DFT results

Formula & Space group & Case & Theory & Remark & Top optical phonon [cm-1] \\
\hline
WCrB2 & Amm2 & - & DFT (PBEsol) & without LO-TO splitting & 781 \\
Hg3Pb2Se5 & R3m & - & SevenNet-0 (machine-learned potential) & without LO-TO splitting & 156 \\
BaCaAg2As2 & P-3m1 & biaxially strained by +2% in the (11-20) plane, cell otherwise fixed & DFT (PBEsol) & without LO-TO splitting & 187 \\
TaPt & Pmma & uniaxial strain ε = +1% along [001] & EAM (force field) & doubtful: it relaxed to a cell whose proportions differ from the given one's by over 8%; without LO-TO splitting & 162 \\
stannite Cu2CdSiTe4 & I-42m & +3% biaxial strain in the (110) plane & DFT (LDA) & without LO-TO splitting & 335 \\
BaScAuTe3 & P21/m & - & DFT (PBEsol) & without LO-TO splitting & 231 \\
BiSeO & I4/mmm & - & PET-OMAD-S (machine-learned potential) & without LO-TO splitting & 381 \\
Sc2S3 & R-3c & under biaxial strain of +1.6% in the (11-20) plane & DFT (r2SCAN) & without LO-TO splitting & 342 \\